We ran GGA-PBEsol on the (100) surface of TaW4 [I4/m] (14.2 Å film) and found that its work function is 4.47 eV. We ran SevenNet-0 (machine-learned potential) on a neutral Cu interstitial defect in trigonal SrSnP<sub>2</sub>O<sub>8</sub> [P-3] (36-atom simulation cell, with respect to the elemental phases) and found that its defect formation energy is 2.03 eV. We ran LAK on Fe7InCN [F-43m] and found that its average volume per atom is 12.3 Å³ per atom. When a (010)-oriented surface of orthorhombic MgZn<sub>2</sub>SSe<sub>2</sub> [Imm2] (slab thickness = 10.0 Å) is calculated with N12 (remark: doubtful: it includes the strain energy of another functional's geometry), the surface energy is 0.38 J/m2.